| Formula | Symmetry | Theory | Remark | Result |
|---|---|---|---|---|
| Fe2Ir2Pd3 | R3m | MACE-MPA-0 (machine-learned potential) | - | single-crystal elastic constant C44 67.18 GPa; Poisson's ratio (Hill) 0.312; vL (polycrystal) 4.825 km s⁻¹; polycrystalline shear wave velocity 2.523 km s⁻¹; θD from elastic constants 346.6 K |
| UGeSe | No. 139 | LDA (VWN) | - | calculated band-gap energy 0.0 eV |
| GaNiMgO4 | No. 74 | DFT-r2SCAN | - | ΔHf -2.0 eV per atom |
| AlCrY2O6 | No. 123 | DFT-PBEsol | not the ground state | atomic volume 10 Å³/atom |
| CoRhMo2 | No. 123 | HSEsol | - | calculated band-gap energy 0.0 eV |
| W3Pt | Pm-3n | DFT-r2SCAN | - | crystallographic density Dx 19.76 g/cm^3; average nearest-neighbor distance ⟨dNN⟩ 2.577 Å; cell length a 5.007 Å; average W-site bond length (14 nearest neighbors) 2.909 Å |
| In4Ni4Ru3FeMn4 | No. 215 | PBEsol+DMFT | - | calculated band-gap energy 0.0 eV |
| HfZr2TiN4 | C2 | DFT-PBEsol | - | density of states N(E) averaged over approximately EF ± 0.4 eV 0.352 states/eV per atom; relative energy vs. Pmmm ordering -6.256 meV per atom |